{"formula": "SiMe4 adsorbed on bare Ru(0001)", "case": "coverage 0.99 per nm², intact", "xc": "r2SCAN+rVV10", "remark": "this method missed its lab check", "adsorption energy (negative if bound) [eV]": -0.62}
{"formula": "AlCl3 on low-cristobalite SiO2(101) with OSiMe3 and OH densities of 2.4 and 2.4 per nm², respectively", "case": "coverage 0.61 per nm², intact", "xc": "r2SCAN+rVV10", "remark": "not checked against measurements; distant slab atoms move, so it may depend on the cell's size; one of several forms of this termination; counts from the monomer, though the vapour can be largely dimers", "adsorption energy (negative if bound) [eV]": -1.59}
{"formula": "N2O adsorbate on a fluorinated wurtzite-type ZnO(10-10) slab, 11.9 F atoms/nm²", "case": "coverage 0.75 per nm², intact", "xc": "rev-vdW-DF2//r2SCAN+rVV10", "remark": "not checked against measurements; the surface is metastable, as it has a lower form", "adsorption energy (negative if bound) [eV]": -0.21}
{"formula": "AlMe2(OiPr) adsorbed on a free monolayer of MoS2", "case": "coverage 0.72 per nm², intact", "xc": "r2SCAN+rVV10", "remark": "not checked against measurements; counts from the monomer, though the vapour can be largely dimers", "adsorption energy (negative if bound) [eV]": -0.68}